crystal & system & method & remark & initial-state Zn 1s core-level binding energy shift relative to the Zn average in the defect-free film [eV] & initial-state Zn 1s core-level binding energy shift relative to the same atom in the defect-free structure [eV] \\
\hline
a-InGaZnO$_{4}$ at a low density of 4.75 g/cm³ & Zn atom (bonded to 4 O; 3.97 Å from the defect) at interstitial H (charge -1; as a hydroxyl; nearest metals Ga at 2.5 Å, Zn at 2.5 Å, Ga at 2.9 Å, Zn at 2.9 Å and Zn at 3.2 Å) & r²SCAN & not checked against measurements; a learned potential made the glass; metals trap two of the electrons, and in HSE06 such forms are almost never as stable as charge +1; includes a lasting rearrangement of the glass; without the cell's charged background, about 0.2 eV higher per unit of positive charge; with the core hole its sign may differ & -0.39 & -0.09 \\
a-InGaZnO (In:Ga:Zn = 5:1:6) & Zn atom (bonded to 4 O; 3.90 Å from the defect) at an O vacancy (charge 0; the missing O was bonded to 1 In and 3 Zn; nearest metals In at 1.5 Å, Zn at 1.8 Å, Zn at 1.9 Å, Zn at 2.6 Å and Zn at 3.0 Å) & r²SCAN & not checked against measurements; a learned potential made the glass; with the core hole its sign may differ & -0.03 & -0.10 \\
a-InGaZnO (In:Ga:Zn = 3:1:2) & Zn atom (bonded to 5 O; 3.74 Å from the defect) at an O vacancy holding one H (charge +1; as H on metal; the missing O was bonded to 2 In, 1 Ga and 1 Zn; nearest metals In at 2.0 Å, In at 2.2 Å, Ga at 2.3 Å, Zn at 2.9 Å and Ga at 3.3 Å) & r²SCAN & not checked against measurements; a learned potential made the glass; without the cell's charged background, about 0.2 eV higher per unit of positive charge; with the core hole its sign may differ & 0.14 & -0.01 \\
a-InGaZnO (In:Ga:Zn = 1:1:4) & Zn atom (bonded to 4 O; 2.45 Å from the defect) at interstitial H (charge +1; as a hydroxyl; nearest metals Zn at 2.4 Å, Ga at 2.5 Å, Zn at 2.7 Å, Zn at 2.7 Å and Zn at 2.7 Å) & r²SCAN & not checked against measurements; a learned potential made the glass; includes a lasting rearrangement of the glass; without the cell's charged background, about 0.2 eV higher per unit of positive charge; with the core hole its sign may differ & 0.18 & 0.09 \\
a-InGaZnO (In:Ga:Zn = 1:1:2) & Zn atom (bonded to 4 O; 3.15 Å from the defect) at an O vacancy holding one H (charge +1; as H on metal; the missing O was bonded to 1 In, 1 Ga and 2 Zn; nearest metals Zn at 1.6 Å, In at 2.0 Å, Ga at 2.5 Å, Zn at 3.1 Å and Zn at 3.3 Å) & r²SCAN & not checked against measurements; a learned potential made the glass; includes a lasting rearrangement of the glass; without the cell's charged background, about 0.2 eV higher per unit of positive charge; with the core hole its sign may differ & 0.45 & 0.27 \\
amorphous In-Zn mixed oxide with a molar In-to-Zn ratio of 1:1 & Zn atom (bonded to 5 O; 3.64 Å from the defect) at an O vacancy (charge 0; the missing O was bonded to 3 In and 1 Zn; nearest metals In at 2.0 Å, In at 2.4 Å, Zn at 2.6 Å, In at 2.8 Å and Zn at 3.4 Å) & r²SCAN & not checked against measurements; a learned potential made the glass; with the core hole its sign may differ & 0.01 & 0.18 \\
a-InGaZnO (In:Ga:Zn = 1:3:6) & Zn atom (neighbours O at 1.85, 1.88 and 1.93 Å; nearest metal Zn at 2.81 Å; 2.71 Å from the defect) at interstitial H (charge +1; as a hydroxyl; nearest metals Ga at 2.4 Å, Zn at 2.6 Å, Zn at 2.7 Å, Zn at 2.8 Å and Ga at 3.2 Å) & r²SCAN & not checked against measurements; a learned potential made the glass; without the cell's charged background, about 0.2 eV higher per unit of positive charge; with the core hole its sign may differ & 0.50 & 0.71 \\
amorphous In-Zn mixed oxide with a molar In-to-Zn ratio of 1:3 & Zn atom (bonded to 4 O; 2.64 Å from the defect) at interstitial H (charge +1; as a hydroxyl; nearest metals Zn at 2.5 Å, In at 2.6 Å, Zn at 2.6 Å, Zn at 2.6 Å and Zn at 2.6 Å) & r²SCAN & not checked against measurements; a learned potential made the glass; without the cell's charged background, about 0.2 eV higher per unit of positive charge; with the core hole its sign may differ & -0.05 & 0.07 \\